DFT results

Compound & Case & Method & Remark & Shortest adsorbate-to-substrate Al–Ti bond distance [Å] & Nearest-neighbor distance from adsorbate Al to surface Al [Å] & Shortest adsorbate-to-substrate I–Al bond distance [Å] & Maximum Al–I bond distance in the adsorbate [Å] \\
\hline
AlI$_{3}$ on Al-terminated Al$_{3}$Ti(110) with a preadsorbed N(CH$_{3}$)$_{2}$ density of 3.6 × 10¹⁴ cm⁻² & slab cell with a surface area of 1.4 nm² & rev-vdW-DF2 & the layer rearranges into a higher form than its reference, and a lower one may exist & 2.64 & 2.85 & 2.83 & 2.92 \\